thermal ALD of Cu on Cu(111) from Cu(hfac)(cod), then (CH3)2NNH2, doses: 10 Pa for 2 s then 100 Pa for 10 s, with 5 s purges, cod: 1,5-cyclooctadiene, hfac: hexafluoroacetylacetonate
functional: a mean-field microkinetic model on r2SCAN+rVV10//rev-vdW-DF2 (worse than guessing on published processes)
remark: this model missed its lab check; the precursor already loosens a ligand as it lands; the model has no sink for the precursor's carbon, so any that stays limits growth; unlimited, CVD-like growth from an endless supply of gas; not yet steady
net Cu deposition per ALD cycle at 100 °C: 1.1 atoms/nm²